Calculated properties

With WC, we obtain for neutral V_O (site 3 of 4) in trigonal ordered Mg0.125Cd0.125Zn0.75O (P3m1) (pure-element reservoirs, 32-atom supercell) (remark: doubtful: it includes the strain energy of another functional's geometry) a defect formation energy of 4.7 eV.

Calculations on a neutral As vacancy in In3AsSb2 (P1) (36-atom cell, from the pure elements) with DFT-PBEsol (remark: doubtful: a label or description may not fit the structure that was computed) yield a defect formation energy of 0.4 eV.

Calculations on a neutral Ta vacancy (17-fold site) in Ta5Si3N (P63/mcm) (36-atom cell, from the pure elements) with DFT (r2SCAN) yield a defect formation energy of 2.3 eV.

With MACE-MPA-0 (machine-learned potential), we obtain for neutral V_Al (5-fold site) in tetragonal Sr2Ag4ZnAl3 (P-4m2) (pure-element reservoirs, 40-atom supercell) a defect formation energy of 0.8 eV.

Calculations on a neutral Pb-on-Te antisite in Pb4S3Te (Amm2) (32-atom cell, from the pure elements) with OFR2 (remark: doubtful: it includes the strain energy of another functional's geometry) yield a defect formation energy of 2.5 eV.

With DFT (LDA), we obtain for neutral V_Rb (site 1 of 3) in tetragonal FrRb3Te2 (P-4m2) (pure-element reservoirs, 24-atom supercell) (remark: doubtful: it includes the strain energy of another functional's geometry) a defect formation energy of 2.6 eV.

Calculations on a neutral Al-on-Hf antisite (next to 3 Al, 12 Mn and 1 Nb) in Hf2NbMn8Al (P3m1) (36-atom cell, from the pure elements) with SevenNet-0 (machine-learned potential) yield a defect formation energy of 0.5 eV.

With MS0, we obtain for neutral V_Na (site 1 of 2) in rhombohedral Na2CdMnCl6 (R3) (pure-element reservoirs, 30-atom supercell) (remark: doubtful: it includes the strain energy of another functional's geometry) a defect formation energy of 4.1 eV.

Calculations on a neutral Cu vacancy in Au2Cu3 (R-3m) (35-atom cell, Cu-rich) with MACE-MPA-0 (machine-learned potential) yield a defect formation energy of 0.4 eV.

With optB88-vdW, we obtain for a neutral Zn vacancy in Hf2CuZn6 (P-3m1) (27-atom cell, from the pure elements) (remark: doubtful: it includes the strain energy of another functional's geometry) a defect formation energy of 1.0 eV.

With DFT (r2SCAN), we obtain for neutral V_O (site 1 of 3) in monoclinic Sr2TiPbO6 (P2_1/c) (pure-element reservoirs, 40-atom supercell) a defect formation energy of 2.4 eV.

With DFT-PBEsol, we obtain for neutral V_Zr (site 2 of 5) in tetragonal HfZr12Zn3 (P4/mmm) (pure-element reservoirs, 32-atom supercell) a defect formation energy of 1.7 eV.

With MACE-MPA-0 (machine-learned potential), we obtain for neutral V_Sc (site 2 of 2) in rhombohedral ordered Sc0.4In0.6N (R3m) (pure-element reservoirs, 30-atom supercell) a defect formation energy of 8.6 eV.

Calculations on a neutral Si vacancy in Mg2Si (Fm-3m) (48-atom cell, Si-rich) with WC (remark: doubtful: it includes the strain energy of another functional's geometry) yield a defect formation energy of 2.6 eV.

With PET-OMat-S (machine-learned potential), we obtain for a neutral Ga vacancy in Ba2GaAsO (P-1) (30-atom cell, from the pure elements) a defect formation energy of 0.8 eV.

Calculations on neutral Al_Ga (site 3 of 4) in tetragonal ordered CaGa2.5Al1.5 (P-4m2) (pure-element reservoirs, 30-atom supercell) with DFT (r2SCAN) yield a defect formation energy of 0.2 eV.